Calculated properties

According to DFT (LDA), the ordered Zr0.5Ti0.5N(11-20) surface in R-3m (slab thickness = 9.3 Å) has a work function of 2.8 eV.
According to PET-OMAD-S (machine-learned potential), BaPd2PAs in P4/mmm has a formation energy of -0.8 eV atom⁻¹.